Simulation summary

With LAK on r²SCAN geometries, we obtain for a Ga atom (bonded to 5 O at 1.85 to 1.99 Å) in non-crystalline In-Ga oxide of metal composition In:Ga = 1:5 (defect-free, quenched sample 8) (remark: such values missed their lab check; a learned potential made the glass; the sign means little, as η is near 1) a quadrupole interaction constant C_Q of the ⁷¹Ga nucleus of -18.1 MHz.